Calculated properties

We ran r2SCAN on SrRh6As4 [P-6m2] and found that its resistivity ρa at T = 300 K is 53 μΩ cm and its ρc(300 K) is 57 μΩ cm.
We ran HSE06 + SOC on valence-band holes in BeSnAsP [Cc] and found that its thermopower at 600 K for a doping level of 1e+18 cm⁻³ is 510 uV/K, its thermopower at 600 K for a doping level of 1e+19 cm⁻³ is 320 uV/K, its thermopower at 600 K for a doping level of 1e+20 cm⁻³ is 166 uV/K and its thermopower at 600 K for a doping level of 1e+21 cm⁻³ is 68 uV/K.